Computed values

Formula & Symmetry & Case & Method & Remark & Enthalpy of formation [eV atom⁻¹] \\
\hline
orthorhombic Sr2AgZn & #38 & - & r2SCAN+D3(BJ) & - & -0.2 \\
BaAg2AuZn & I4mm & - & r²SCAN & - & -0.3 \\
cubic ZrSn6 & #225 & - & MACE-MPA-0 (machine-learned potential) & - & 0.0 \\
triclinic ZnCdN12 & #1 & - & WC & doubtful: it includes the strain energy of another functional's geometry & 0.4 \\
tetragonal Cu3AsTe4 & #121 & - & r²SCAN & - & -0.1 \\
rhombohedral CoIr3Sb4Te4 & #146 & - & GGA-PBEsol & - & -0.4 \\
Au2CdGeSe2S2 & P1 & - & rev-vdW-DF2 & doubtful: it includes the strain energy of another functional's geometry & -0.2 \\
orthorhombic Ta2NbAsP2 & #38 & - & mBEEF & doubtful: it includes the strain energy of another functional's geometry & -0.8 \\
rhombohedral Y2SH4 & #166 & - & LDA & - & -1.2 \\
monoclinic Sc2In2YN5 & #12 & - & GGA-PBEsol & - & -1.1 \\
InAlGa2TeSe3 & Cm & - & LDA & - & -0.5 \\
trigonal Sn3Ge2S10 & #164 & - & rVV10 & - & -0.4 \\
CaZn2TeO6 & R3 & - & r2SCAN+D3(BJ) & - & -1.9 \\
orthorhombic ZrTaZn & #74 & - & PET-OMAD-S (machine-learned potential) & - & -0.1 \\
monoclinic AcLaTl2Se2S2 & #10 & - & SG4 & - & -1.4 \\
cubic MgYIr4 & #216 & - & r²SCAN & - & -0.6 \\
Ni3In2Au & P6/mmm & - & MACE-MPA-0 (machine-learned potential) & - & 0.0 \\
orthorhombic Rb2PdTe2 & #71 & - & LDA & doubtful: it includes the strain energy of another functional's geometry & -0.8 \\
trigonal K2ThI6 & #162 & - & LAK & doubtful: it includes the strain energy of another functional's geometry & -1.7 \\
rhombohedral SrAu2Zn & #166 & - & SevenNet-l3i5 (machine-learned potential) & - & -0.6 \\
rhombohedral InGa3Sb4 & #160 & - & r²SCAN & - & -0.2 \\
monoclinic In2Ga2NAs3 & #8 & - & SG4 & - & -0.1 \\
tetragonal Zn4SSe2Te & #82 & - & LDA & doubtful: it includes the strain energy of another functional's geometry & -0.6 \\
orthorhombic Au2Si & #36 & - & HSE & - & 0.0 \\
monoclinic Ga4TeSeS2 & #8 & - & LDA & - & -0.5 \\
monoclinic BaSbAsBi & #8 & - & LDA & - & -0.5 \\
tetragonal Mo2VRh & #123 & - & RPA@r2SCAN & - & 0.0 \\
Ag2InGaSe2Te2 & C2 & - & r²SCAN & - & -0.4 \\
orthorhombic Mg2Cd2HgS5 & #44 & - & MACE-MPA-0 (machine-learned potential) & - & -0.9 \\
rhombohedral CaCdBr2 & #166 & - & GGA-PBEsol & - & -1.4 \\
hexagonal ScAu4Sn & #191 & - & HSE & - & -0.4 \\
BaRaSe2 & Pmmm & 3 + 3 superlattice & GGA-PBEsol & - & -2.0 \\